Calculated properties

r2SCAN gives Sr3Ca3Nb2O8 (Fmmm) a formation energy of -2.48 eV/atom.

Experimentally, ZrSi (Pnma) has a formation enthalpy of -35 kcal/mol (B27 orthorhombic). PET-MAD-S 1.6 (machine-learned potential) predicts that α-ZrSi (Pnma) has a formation energy of -1.00 eV/atom.

LDA gives PbSiGe2 (P3m1) (remark: doubtful: it includes the strain energy of another functional's geometry) a formation energy of 0.29 eV/atom.

PBE predicts that SnPbS2 (P4/mmm) (remark: doubtful: it includes the strain energy of another functional's geometry) has a formation energy of -0.47 eV/atom.

PBE predicts that KLaTi2O6 (Fm-3m) has a formation energy of -3.01 eV/atom.

SevenNet-l3i5 (machine-learned potential) predicts that SnPbZrTiO6 (Pmm2) has a formation energy of -2.35 eV/atom.

PBEsol gives SnGeSi6O16 (Immm) a formation energy of -2.50 eV/atom.

SevenNet-0 (machine-learned potential) predicts that a 2D form of ordered In0.75Ga0.25S has a formation energy of -0.56 eV/atom.

PET-OMat-S (machine-learned potential) gives Mn4Co3IrSi4 (Pm) a formation energy of -0.48 eV/atom.

PBEsol gives Sc2AsPO8 (I-4m2) a formation energy of -2.66 eV/atom.

PBE predicts that ordered Si0.5Ge0.5 (P6_3mc) has a formation energy of 0.03 eV/atom.

r2SCAN gives Ti6MoWC2N2 (C2) a formation energy of -0.92 eV/atom.

PET-OMAD-S (machine-learned potential) predicts that a sheet of HfSnSe4 (C2/m) (1 layer) (remark: doubtful: it includes the strain energy of another functional's geometry) has a formation energy of -0.78 eV/atom.

PBE gives V2RhCoGe2 (Pmn2_1) (remark: doubtful: it includes the strain energy of another functional's geometry) a formation energy of -0.26 eV/atom.

BLYP gives a 2D form of Bi4Sb2Te3S6 (remark: doubtful: it includes the strain energy of another functional's geometry) a formation energy of -0.16 eV/atom.

PBE+D3(BJ) predicts that Nb2Br7Cl (Cm) has a formation energy of -1.16 eV/atom.

WC gives HfTi3S4O4 (Cmmm) a formation energy of -2.30 eV/atom.

PBE+D3 predicts that K3Cl2Br (Immm) (remark: doubtful: it includes the strain energy of another functional's geometry) has a formation energy of -2.06 eV/atom.

SevenNet-0 (machine-learned potential) gives SnGeSi2O8 (P1) a formation energy of -2.17 eV/atom.

r2SCAN+rVV10 gives Mg2Y4GeSb3 (Amm2) (remark: doubtful: it includes the strain energy of another functional's geometry) a formation energy of -0.92 eV/atom.

PET-OMat-S (machine-learned potential) gives TaSiC2 (P6_3mc) a formation energy of 0.08 eV/atom.

PBEsol gives InGa4 (P4/nbm) a formation energy of 0.04 eV/atom.

PBE predicts that a sheet of MoW3S8 (remark: doubtful: it includes the strain energy of another functional's geometry) has a formation energy of -0.85 eV/atom.

PET-MAD-S 1.6 (machine-learned potential) predicts that thallium arsenic selenide (R3m) has a formation energy of -0.39 eV/atom.